Simulation summary

| Formula | Symmetry | System | Method | Q_Bader(Gd), q = 0 [e] |
|---|---|---|---|---|
| GaAlSb2 | P-4m2 | Ga-site Gd, chemically ordered alloy | r²SCAN+rVV10 | 1.56 |